DFT results

GGA-PBEsol gives titanium dioxide (TiO2) (Fd-3m, no. 227) an electron effective mass of 0.92 electron masses. When TiO2 (anatase, I41/amd) is measured, the electron mass is 1 m_e (single crystal).
GGA-PBE gives HfSnS4 (hafnium tin sulfide) (Pmn21, no. 31) (P = 20 GPa) an electron effective mass of 0.45 electron masses.
GGA-PBEsol predicts that Sr2YInSe5 (Cmc21) has an electron effective mass of 0.20 electron masses.
GFN1-xTB (tight binding) gives 14H-silicon carbide (+1.5% biaxial strain parallel to (10-10)) an electron effective mass of 0.65 electron masses. In experiments on unstrained SiC (α, P63mc), the electron mass is 0.6 m_e (averaged effective mass).